[ωB97X-D3(BJ)] O-transfer channel of the gas-phase NiCl2 + N2O reaction leading to NiOCl2 + N2: interatomic distance R(Ni-O) of the newly created bond in the first product = 1.70 angstrom, MBO of the newly formed Ni–O bond in product 1 = 1.25, charge on Ni in the first product from Hirshfeld population analysis = 0.38 e
[PBE0-D3(BJ)//ωB97X-D3(BJ)] the gas-phase reaction Mo(CO)5 + Si(OH)(NH2)3 → MoH(OSi(NH2)3)(CO)5, second reactant: a molecular model of a silanol on nitride; surface modeled: silicon nitride (remark: not checked against measurements; the path may end in a higher isomer of the product): enthalpy of reaction at 298 K = 11.1 kJ/mol
[r2SCAN on r2SCAN+rVV10 geometries] a-GeSe, reaction Ge-Ge + HF → Ge-F + H-Ge of one molecule with one Ge-Ge bond, mean over 3 typical bonds (remark: barely checked against measurements; a learned potential made the glass; probably about 0.2 eV too low, to judge by coupled cluster on molecules; many such bonds gave no path): TS energy (relative to the isolated molecule and bare glass) = 1.61 eV, activation barrier ΔE‡ referenced to the molecule's most stable precursor state at the bond = 1.63 eV
[r2SCAN+rVV10] metal-ferroelectric-metal stack of (001)-oriented P4mm BaTiO3 and Pt(001) electrodes at zero bias, 17 cation planes thick, ending in BaO, fcc Pt strained to fit the film, abrupt single-domain model, with La in place of all the outermost cations at its top interface, polarized away from the top interface (remark: not checked against measurements): out-of-plane polarisation at the film centre normalised to the bulk value = 105 %
[HISS] near-interface arsenic vacancy in the Al2O3/In-terminated InAs(001) stack, 2.0 Å into the InAs from interface 1, the upper cation-terminated (001) face of InAs against Al2O3, at a site bonded to 4 In, Fermi level at the VBM of InAs, against grey As (remark: one site in one model; includes a wider rearrangement of the stack; not converged with the cell's size; not checked against measurements): ΔHf (q = -3) = 7.01 eV
[ωB97M-V//ωB97X-D3(BJ)] reactant complex (RC) for the ligand-exchange reaction HfH3I + AlH3 → HfH4 + AlH2I in the gas phase, singlet (remark: not checked against measurements): enthalpy relative to the separated reactants at 298 K = -176.2 kJ/mol
[GGA-PBEsol] Pb_Cu at the fcc Cu Σ9 (221)[1-10] symmetric tilt grain boundary, one Pb atom per 0.39 nm² of boundary, pulled along its normal at 0 K with the lateral lattice held, 80-site bicrystal 5.1 Å across at its narrowest with boundaries 12 Å apart, strain counted from the clean bicrystal's length, tension positive: normal stress at 0% elongation = -4.9 GPa, normal stress at 3% elongation = 0.2 GPa, normal stress at 6% elongation = 4.5 GPa, normal stress at 9% elongation = 8.3 GPa, normal stress at 12% elongation = 10.1 GPa, normal stress at 15% elongation = 12.9 GPa
[HSE06 on r2SCAN geometries] amorphous indium gallium zinc oxide with an atomic ratio of In:Ga:Zn = 3:1:2, In atom (neighbours O at 2.13, 2.20, 2.23 and 2.27 Å; H at 1.79 Å; nearest metal Ga at 2.97 Å; 1.79 Å from the defect) at an O vacancy with one H 2.7 Å away (charge 0; as H on metal; the missing O was bonded to 1 In, 1 Ga and 2 Zn; the metals nearest to the vacant site are Ga at 1.7 Å, In at 2.0 Å, Zn at 2.8 Å, Zn at 3.0 Å and Zn at 3.0 Å) (remark: not checked against measurements; a learned potential made the glass; it may ionize in a larger cell; this method's Ga and In couplings were 30 to 70% too small in two measured radicals; the isotropic part lacks core polarization; this form is never the stable one in HSE06): ¹¹⁵In isotropic hyperfine coupling constant = 496 MHz, smallest-magnitude eigenvalue of the In-115 hyperfine matrix = 427 MHz, intermediate-magnitude principal value of the ¹¹⁵In hyperfine tensor = 431 MHz, principal value of A(¹¹⁵In) with the largest magnitude = 630 MHz
[r²SCAN] F at an interstitial site near the interface between (001)-oriented silicon and its SiO2 overlayer in model 2, 1.3 Å into the Si from interface 1, bonded to 2 Si at charge +1, bonded to 1 Si at charge -1, Fermi level at the VBM of Si, against F2 molecules (remark: one site in one model; includes a wider rearrangement of the stack; the defect moves or rebonds away from this site; not checked against measurements): ΔHf (q = 0) = -3.41 eV
[HSE] CuAu-I GaAlAs2, rhodium at the aluminum position, an ordered alloy: E_ZPL (electron capture, initial charge 0) = 0.99 eV, relaxation energy for electron capture in charge state 0 = 0.16 eV, average phonon energy ⟨ħω⟩ for electron trapping at a defect of charge 0 = 30 meV, lower bound on the HR factor for electron capture at charge 0 = 5.6, classical nonradiative multiphonon (NMP) barrier for electron capture in charge state 0 = 1.04 eV, free-to-bound emission peak (radiative electron capture, initial q = 0) = 0.83 eV
[PBEsol ΔSCF on r2SCAN+rVV10 geometries] H-covered Ru(0001) (θ = 1 ML, fcc sites), C atom (in a molecule with no bond to the surface; bonded to 3 C) of intact adsorbed benzaldehyde, coverage 0.99 per nm² (remark: not checked against measurements; a charge-transfer final state, so the main line may lie higher): core-level C 1s binding-energy shift (relative to C bonded to 3 C in gaseous benzaldehyde, after adding the adsorbate-free surface's work function) = -1.55 eV
[HSE] beta-Ga2O3 (C2/m), palladium at the gallium position, charge -1, spin 1, on the Ga site with 6 O at a mean 2.00 Å, about Cs symmetry: summed spin population Σρ(Ga) = 0.01 electrons, summed spin population Σρ(O) = 0.55 electrons, summed spin population Σρ(Pd) = 1.43 electrons
[RPBE//r2SCAN+rVV10] initially bare Nb(110), after adsorbing 6.5 F per nm², removal of one surface atom as NbF3(g), 0.92 nm² cell (remark: not checked against measurements; an upper bound): E_rem, lowest value among the sites found, any ligands sourced from the surface = 5.77 eV
[HSE] V_Si near the nitrided SiO2/4H-SiC interface on the polar faces, 1.3 Å into the 4H-SiC from interface 2, the C face, (000-1), of 4H-SiC against nitrided SiO2, at a site bonded to 2 C + 2 N (remark: one site in one model; includes a wider rearrangement of the stack; this method missed its lab check): (-1/-2) charge transition level above the VBM of amorphous SiO2 = 5.29 eV, E_CBM(a-SiO2) − ε(-1/-2) = 2.18 eV
[ωB97M-V/SMD//B3LYP-D4] water-induced Ge–S bond scission in aqueous GeH2(OH)-SGeH3 (a molecular model of GeS2), 3 further explicit waters, in pure water, associative path (remark: this method missed its lab check; in ωB97M-V/SMD it lies below a neighboring minimum, so is no barrier from that side): Gibbs activation energy ΔG‡ of TS1 measured from the separate reactants (2 H transfers with formation of the Ge-O bond, 25 °C) = 88.5 kJ/mol
[GGA-PBEsol] polar orthorhombic (Pca21) ZrO2 with Ti on 12.5% of the cation sites, (111) film at +2% biaxial strain, one quasi-random Zr28Ti4O64 cell, uniform polarization reversal through the tetragonal structure (remark: the same calculation in r2SCAN+rVV10 missed its lab check; the polar phase is strongly distorted; real films switch at far lower fields): forward intrinsic coercive field (maximum-slope estimate from the switching path) = 5.9 MV/cm, intrinsic switching field from the maximum slope of the energy path, backward = 6.3 MV/cm
[r2SCAN + harmonic transition-state theory] added hydrogen atom in amorphous W36Si14N50, mean over cells, no tunneling (remark: not checked against measurements; a site's energy may be too low, if the glass itself settled; for H in metallic glasses such barriers are mostly above the measured ones; a learned potential made the glass; may be off by several orders of magnitude): log₁₀ D (D in m²/s) at 25 °C = -35.0, log₁₀ D (D in m²/s) at 100 °C = -29.2, log₁₀ D (D in m²/s) at 400 °C = -18.9
[a mean-field microkinetic model on RPBE//rev-vdW-DF2 (worse than guessing on published processes)] thermal atomic layer deposition of Ni on Ni(111) using Ni(tmeda)Cl2 followed by H2, doses: 10 Pa for 2 s then 100 Pa for 10 s, with 5 s purges, tmeda: tetramethylethylenediamine (remark: this model missed its lab check; the model has no sink for the precursor's carbon, so any that stays limits growth; the precursor may be bound too weakly, as this method favours another spin; no growth of Ni; that may be false, as this functional puts deposition too far uphill): net Ni growth per cycle at 100 °C = 0.00 atoms/nm²
[r²SCAN] hexagonal NbN (P-6m2), vacancy-assisted gold migration, on N's site, paired with a vacancy of N (remark: this method missed its lab check): Ea for diffusion at constant cv = 2.71 eV
[ωB97M-V/SMD//B3LYP-D4] aqueous reaction between the HF2⁻ anion and SiF3-CH2CH2SiH3 (a cluster analogue of SiC or SiCO) that breaks the Si–C linkage, 3 further explicit waters, etchant at 1 mol/L, associative path (remark: this method missed its lab check): electronic energy of the entrance-channel complex relative to the separated-reactant asymptote = -28.5 kJ/mol, electronic energy of the Si–F bond-forming first transition state with respect to the separated reactants = -30.9 kJ/mol, ΔE_elec of the first intermediate (adduct) vs. separated reactants = -63.4 kJ/mol, ZPE-uncorrected electronic energy of TS2 relative to separated reactants, Si-F forming plus H transfer = -35.6 kJ/mol, INT2 (adduct) electronic energy relative to infinitely separated reactants = -51.3 kJ/mol, electronic energy of transition state 3, where the silicon–carbon bond breaks and hydrogen is transferred, relative to infinitely separated reactants = 37.6 kJ/mol
[r2SCAN+rVV10] a-HfAl2O5, reaction Hf-O + H2 → Hf-H + H-O of one molecule with one Hf-O bond, at one 2.07 Å bond picked for a low product, with the attacked Hf bonded to 7 O, and the leaving O to 2 Al and 1 Hf at angles of 103° and 104° to the bond, before the molecule comes (remark: a learned potential made the glass): net Bader charge of the hafnium atom under attack = 2.62 e, net Bader charge on the departing O = -1.53 e
[r²SCAN] amorphous Ga-Zn oxide (Ga:Zn = 1:5), O atom (bonded to 1 Ga and 3 Zn; 3.77 Å from the defect) at interstitial H (charge -1; as H on metal; nearest metals Zn at 1.5 Å, Zn at 2.0 Å, Zn at 2.7 Å, Zn at 2.8 Å and Zn at 3.0 Å) (remark: such values missed their lab check; a learned potential made the glass; usually not the lowest form at this charge; the sign means little, as η is near 1): C_Q (e²qQ/h) of ¹⁷O = -3.27 MHz, asymmetry parameter of the nuclear quadrupole interaction = 1
[HSE06 on r2SCAN geometries] interstitial Rh in Si-rich a-SiN:H (13 at.% H), charge 0, mean over cells' lowest sites (remark: not checked against measurements; the glass is a bond-switching model): dissolution energy with respect to a free Rh atom = -4.16 eV
[PW6B95-D3(BJ)//ωB97X-D3(BJ)] WBr5 + Al(CH3)3 → W(CH3)Br4 + Al(CH3)2Br (gas-phase ligand exchange) (remark: not checked against measurements; strong spin-orbit coupling is left out): enthalpy of reaction at 298 K = -66.5 kJ/mol
[r2SCAN+rVV10] adsorbed CHF3 on hydroxylated bixbyite-type In2O3(111), 3.4 bridging OH/nm², coverage 0.56 per nm², intact (remark: not checked against measurements): energy of adsorption, negative when adsorption is favorable = -0.51 eV
[rev-vdW-DF2] Pd_3 adsorbed on TMS-functionalized α-cristobalite SiO2(101) (2.4 O-TMS and 2.4 OH groups per nm²), unreacted with the surface (remark: the same calculation in r2SCAN+rVV10 missed its lab check; may include a change of the surface itself; an atom lies within the surface; rests on an intact structure that is metastable against reacting with the surface; the flat form isn't level): total energy difference, heaped or upright configuration minus flat-lying configuration = 0.30 eV
[LDA] polar orthorhombic (Pca21) Hf0.5Zr0.5O2 with Gd on 12.5% of the cation sites and compensating vacancies on 3.12% of the O sites, clamped to the polar phase's (111) plane at 0% biaxial strain, in its own lowest orientation, one quasi-random Hf14Zr14Gd4O62 cell (remark: not checked against measurements): shortest axis of the pseudocubic unit cell = 5.050 angstrom, middle pseudocubic lattice parameter = 5.096 angstrom, pseudocubic long-axis length = 5.201 angstrom
[ωB97M-V/SMD//B3LYP-D4] aqueous-phase rupture of the Ge–O linkage in Ge(OH)3-OSiH3, a cluster mimicking the oxide on SiGe, by the HF2⁻ anion, no further explicit waters, etchant at 1 mol/L, associative path (remark: this method missed its lab check; with so few waters the separated reactants lie too high, so the etchant seems too reactive): electronic energy of the entrance-channel complex relative to the separated-reactant asymptote = -48.6 kJ/mol, electronic energy of the Ge–F bond-forming first transition state with respect to the separated reactants = -48.2 kJ/mol, electronic energy of INT (adduct) relative to infinitely separated reactants = -63.9 kJ/mol, electronic energy of TS2 (Ge-O bond cleavage and H transfer) relative to the separated reactants = -32.3 kJ/mol, product complex (PC) electronic energy relative to infinitely separated reactants = -85.8 kJ/mol
[RPBE] hydrogen diffusion along the CSL heterointerface of Ir(111) and O-terminated low-quartz SiO2(0001), matched at 13:4 surface cells, rotated by 13.9°, SiO2 strained by -0.4% and -0.4% (remark: the same calculation in r2SCAN missed its lab check; an idealized interface): segregation energy from the Ir lattice interior, most stable bulk site as reference (negative = stable segregation) = -2.08 eV
[r2SCAN+rVV10] bare InP(110), surface P atom (bonded to 2 In, and to O of the adsorbate; 1.3 Å above the adsorbate-free surface's top heavy atom) beside intact adsorbed O2, coverage 0.68 per nm² (remark: a bond of the surface opens): internuclear distance of the phosphorus-indium bond = 2.59 angstrom, P–O bond length to the adsorbate = 1.68 angstrom
[G0W0 from r2SCAN + r2SCAN relaxation energies] tetragonal InAlP2 (P-4m2), platinum at the aluminum position (remark: spin-orbit coupling matters here, and is left out; less sure for a partly filled d or f shell; not converged with the cell's size; not checked against measurements): (+/0) donor level above the valence band = 0.52 eV, (-/2-) double acceptor level above the valence band = 1.88 eV
[rev-vdW-DF2//r2SCAN+rVV10] HBr-covered hexagonal La2O3(0001) (0.8 HBr per nm², starting from the bare surface), reaction HBr(g) → HBr(surface, split or whole), 1.20 nm² cell (remark: not checked against measurements): mean reaction energy between zero coverage and this coverage = -1.78 eV